Computed values

When the band of the O-H stretch of weakly hydrogen-bonded OH bonded to Si (the higher in wavenumber of 2 such; 2 modes per cell) at the reacting site before the step O-H* + Ru(EtCp)(dmpd) → O-Ru(dmpd)* + EtCpH (dmpd = 2,4-dimethylpentadienyl) on α-cristobalite SiO2(101) surface with 4.9 single silanol groups per nm² (1.6 nm² per periodic cell) is calculated with r²SCAN+rVV10 (remark: such values missed their lab check in r2SCAN+rVV10), the harmonic wavenumber (intensity-weighted mean) is 3773 cm-1 and the harmonic wavenumber with D in place of H is 2747 cm-1.